Calculated properties

SnO2-GeO2-WO3 glass (molar ratio 52:28:20) by r2SCAN+rVV10 (remark: a learned potential made the glass; this method failed its lab check; its conductivities tend to be low) -> harmonic (Allen-Feldman) thermal conductivity at 600 K 0.690 W/m·K
C13N13Si74 glass (density 2.398 g/cm³) by r2SCAN+rVV10 (remark: a learned potential made the glass) -> isochoric specific heat capacity from harmonic phonons at 100 K 0.252 J g⁻¹ K⁻¹, isochoric specific heat capacity from harmonic phonons at 150 K 0.425 J g⁻¹ K⁻¹, isochoric specific heat capacity from harmonic phonons at 200 K 0.563 J g⁻¹ K⁻¹, isochoric specific heat capacity from harmonic phonons at 250 K 0.665 J g⁻¹ K⁻¹, isochoric specific heat capacity from harmonic phonons at 300 K 0.742 J g⁻¹ K⁻¹, isochoric specific heat capacity from harmonic phonons at 400 K 0.841 J g⁻¹ K⁻¹
amorphous Fe63B14Co13Ta10 by r²SCAN (remark: a learned potential made the glass; this method failed its lab check) -> lattice thermal conductivity at 300 K 0.76 W/m·K
amorphous Si61La39 oxynitride with 17% N by r2SCAN+rVV10 (remark: a learned potential made the glass) -> isochoric specific heat capacity from harmonic phonons at 100 K 0.192 J g⁻¹ K⁻¹, isochoric specific heat capacity from harmonic phonons at 150 K 0.282 J g⁻¹ K⁻¹, isochoric specific heat capacity from harmonic phonons at 200 K 0.353 J g⁻¹ K⁻¹, isochoric specific heat capacity from harmonic phonons at 250 K 0.411 J g⁻¹ K⁻¹, isochoric specific heat capacity from harmonic phonons at 300 K 0.457 J g⁻¹ K⁻¹, isochoric specific heat capacity from harmonic phonons at 400 K 0.525 J g⁻¹ K⁻¹
amorphous Ge16S50Te34 by r2SCAN+rVV10 (remark: a learned potential made the glass; this method failed its lab check; its conductivities tend to be low) -> harmonic (Allen-Feldman) thermal conductivity at 600 K 0.155 W/m·K
amorphous Sb24S28Te26Se22 by r2SCAN+rVV10 (remark: a learned potential made the glass; this method failed its lab check; its conductivities tend to be low) -> harmonic (Allen-Feldman) thermal conductivity at 600 K 0.158 W/m·K
Zr0.54Y0.46O1.64N0.09 glass by r2SCAN+rVV10 (remark: a learned potential made the glass) -> isochoric specific heat capacity from harmonic phonons at 100 K 0.182 J g⁻¹ K⁻¹, isochoric specific heat capacity from harmonic phonons at 150 K 0.283 J g⁻¹ K⁻¹, isochoric specific heat capacity from harmonic phonons at 200 K 0.359 J g⁻¹ K⁻¹, isochoric specific heat capacity from harmonic phonons at 250 K 0.413 J g⁻¹ K⁻¹, isochoric specific heat capacity from harmonic phonons at 300 K 0.451 J g⁻¹ K⁻¹, isochoric specific heat capacity from harmonic phonons at 400 K 0.498 J g⁻¹ K⁻¹
Hf0.68Lu0.32O0.74N0.74 glass by r2SCAN+rVV10 (remark: a learned potential made the glass; this method failed its lab check; its conductivities tend to be low) -> harmonic (Allen-Feldman) thermal conductivity at 600 K 0.859 W/m·K
amorphous Si54Al46 oxynitride with 41% N by r2SCAN+rVV10 (remark: a learned potential made the glass) -> isochoric specific heat capacity from harmonic phonons at 500 K 0.983 J g⁻¹ K⁻¹, isochoric specific heat capacity from harmonic phonons at 600 K 1.05 J g⁻¹ K⁻¹
Si0.64C0.2N0.08H0.08 glass (density 2.433 g/cm³) by r2SCAN+rVV10 (remark: a learned potential made the glass) -> ⟨Z*⟩ of C -3.05 e, ⟨Z*⟩ of H -0.58 e, ⟨Z*⟩ of N -3.22 e, ⟨Z*⟩ of Si 1.44 e
Si0.95Al0.05O1.34N0.42 glass by r2SCAN with HSE06's shift (remark: a learned potential made the glass) -> calculated Tauc optical gap 5.598 eV, n(633 nm) 1.611
Se52Ge48 glass by r2SCAN+rVV10 (remark: a learned potential made the glass) -> isochoric specific heat capacity from harmonic phonons at 100 K 0.230 J g⁻¹ K⁻¹, isochoric specific heat capacity from harmonic phonons at 150 K 0.275 J g⁻¹ K⁻¹, isochoric specific heat capacity from harmonic phonons at 200 K 0.295 J g⁻¹ K⁻¹, isochoric specific heat capacity from harmonic phonons at 250 K 0.306 J g⁻¹ K⁻¹, isochoric specific heat capacity from harmonic phonons at 300 K 0.313 J g⁻¹ K⁻¹, isochoric specific heat capacity from harmonic phonons at 400 K 0.319 J g⁻¹ K⁻¹
B0.69Al0.26Si0.05O1.15N0.25 glass by r²SCAN (remark: a learned potential made the glass) -> DC dielectric constant 4.837
O66.67Si33.33 glass, point defect Ni_{i} by HSE (remark: this method failed its lab check; a learned potential made the glass; HSE06 spreads holes too much in silica) -> standard deviation of the (+2/+1) charge transition level above the VBM across sites 0.35 eV, standard deviation of the (+1/0) charge transition level above the VBM across sites 0.48 eV
amorphous La61Si39 oxynitride with 27% N by HSE (remark: a learned potential made the glass) -> calculated bandgap with tail states 3.932 eV
Te55As31Ge14 glass by r²SCAN (remark: a learned potential made the glass) -> DC dielectric constant 23.615